{"compound": "vanadium diselenide", "system": "bromine-on-selenium substitution in a sheet, doped with 12.5% bromine", "method": "WC", "remark": "doubtful", "work function Φ [eV]": 5.14}
{"compound": "Pt2STe", "system": "neutral sulfur-site vacancy in a sheet, 36-atom host supercell", "method": "WC", "remark": "doubtful", "work function Φ [eV]": 4.54}
{"compound": "TiSiGe(110) slab", "space_group": "#22", "system": "4.2 Å thin film", "method": "r2SCAN", "remark": "doubtful", "work function Φ [eV]": 3.92}
{"compound": "Hf2CSi(100) slab", "space_group": "#31", "system": "4.8 Å thin film", "method": "r2SCAN+rVV10+SOC", "work function Φ [eV]": 3.67}
{"compound": "Y2Ni2SiTe(11-20) slab", "space_group": "#160", "system": "6.4 Å thin film", "method": "LDA", "work function Φ [eV]": 3.68}
{"compound": "L11 PtPd(11-20) slab", "system": "8.4 Å thin film", "method": "LDA", "work function Φ [eV]": 5.28}
{"compound": "Ti2CN(11-20) slab", "space_group": "#166", "system": "6.1 Å thin film", "method": "PBE", "work function Φ [eV]": 3.68}
{"compound": "Na2Au3", "system": "(100) slab, ~7 Å thick, outermost Au replaced by Pd", "method": "PBEsol", "work function Φ [eV]": 3.88}
{"compound": "KFeCl3(001) slab", "space_group": "#62", "system": "21.3 Å thin film", "method": "PBEsol", "work function Φ [eV]": 4.06}
{"compound": "TiPt3", "system": "(111) film, about 9 Å thick, with Ni for the outermost Pt", "method": "PBEsol", "work function Φ [eV]": 4.74}
{"compound": "Ni2ZnGa", "system": "(110) slab, ~8 Å thick, outermost Ga replaced by Si", "method": "LDA", "work function Φ [eV]": 4.75}
{"compound": "C40 niobium disilicide(0001) slab", "system": "4.4 Å thin film", "method": "r2SCAN", "work function Φ [eV]": 4.35, "measured": "NbSi2 (P6222): work function 4.18 eV (298 K)"}
{"compound": "ScSbSe2Te", "space_group": "#160", "system": "2D sheet, 3-layer stack", "method": "r2SCAN", "remark": "doubtful", "work function Φ [eV]": 5.90}
{"compound": "RuNi3(100) slab", "space_group": "#59", "system": "6.2 Å thin film", "method": "PBEsol", "work function Φ [eV]": 5.24}
{"compound": "PbSnSe3", "space_group": "P3m1", "system": "sheet, 1 layer", "method": "LDA", "remark": "doubtful", "work function Φ [eV]": 5.74}
{"compound": "MoGeSi(110) slab", "space_group": "#107", "system": "4.6 Å thin film", "method": "revPBE", "work function Φ [eV]": 4.24}